formula; symmetry; method; remark; conduction-band effective mass [m_e]
BeCd5O6; P3m1, No. 156; HSE06 hybrid DFT; -; 0.21
PbBi2O4; C2/m, No. 12; r2SCAN meta-GGA; doubtful; 0.60
Ga4B3N7; R3, No. 146; MVS; -; 0.51
MgSn3O4; I4mm; r2SCAN meta-GGA; -; 0.33